First-principles data

DFT-PBEsol run on Ga1 Si1 Ta6 [Pm-3] finished: density = 14.80 g/cm³, mean distance to the nearest neighbour = 2.607 Å, lattice constant a = 5.101 Å, mean distance from the Ta site to its 14 nearest neighbours = 2.964 Å
LAK run on TeO3 (tellurium trioxide) [R-3c], (0001) in-plane biaxial strain of +2.4% finished: energy relative to the unstrained cell = 5.073 meV/atom, mean in-plane stress, positive in tension = 3.468 GPa
DFT-PBEsol run on Mg1 Sr2 Zn1 [P4/mmm], under +1.12% shear between [100] and [001] finished: lowest optical phonon at the zone centre (negative if imaginary) = 79.74 cm⁻¹
DFT-PBEsol run on Ba2 Ge1 Se4 [Ama2], (001) in-plane biaxial strain of -2.4% finished: lowest optical phonon at the zone centre (negative if imaginary) = 28.62 cm⁻¹, mean electronic relative permittivity = 6.491, long-wavelength refractive index (mean over directions) = 2.548
PBEsol+DMFT run on Co2GeS4 [I-42m] (remark: doubtful: the run may have ended in a false, metastable or unconverged electronic or spin state) finished: calculated band gap = 0.00 eV
PET-OMat-S (machine-learned potential) run on P3 Sb1 Y4 [Cmmm] (remark: without LO-TO splitting) finished: top optical phonon = 287 cm-1
B1WC run on SiO2 (silica) [P6322], uniaxial [0001] strain of +2.4% finished: lowest optical phonon at the zone centre (negative if imaginary) = 42.90 cm⁻¹
MS1 run on Ag1 Ca2 P2 Pd1 [P-6m2] finished: energy of formation = -0.87 eV/atom
MS-PBEl run on Ag1 Ba1 Pd1 Sr1 [F-43m] finished: energy of formation = -0.32 eV/atom
SevenNet-l3i5 (machine-learned potential) run on inverse Heusler Mn2RuSn finished: volume = 15.5 Å³/atom
LAK run on Mg4HgO5 [I4/m] (remark: doubtful) finished: hole mass (harmonic mean over directions) = 1.900 m_e
DFT-PBEsol run on Cu2HgSnS4 [I-42m], +2% uniaxial strain along [110] finished: lowest optical phonon at the zone centre (negative if imaginary) = 43.99 cm⁻¹